EuCo4P3 in P4/mmm, biaxially strained by +1% in the (001) plane; PBEsol; volume 13.3 Å3/atom
InGa6As6Sb in R3m; SOGGA; volume 24.0 Å3/atom
BeCdHgSe3 in Cm; r2SCAN; volume 24.6 Å3/atom
LiRuS3 in R-3; rVV10; volume 17.7 Å3/atom
Mn4PtPdNi2 in Cmmm, at p = 10 GPa; PBEsol; volume 11.4 Å3/atom
Ba3PbS4 in P4/mmm; PBEsol; volume 30.4 Å3/atom
Cu2CdGeSe4 in C2; r2SCAN; volume 23.2 Å3/atom
LuVPO in Pmma, biaxially strained by +1% in the (100) plane; MACE-MPA-0+D3(BJ) (machine-learned potential); volume 16.8 Å3/atom